First-principles data

IrLaBa2O6 (C2/m, no. 12) by r2SCAN => calculated density 7.40 g/cm^3
RuLaBa2O6 (R-3, no. 148) by r2SCAN => calculated density 6.46 g/cm^3
CaCuZnSn2 (I-4m2) by r2SCAN => calculated density 6.07 g/cm^3
In4Zn3 (P6/mmm, no. 191) by r2SCAN => calculated density 7.23 g/cm^3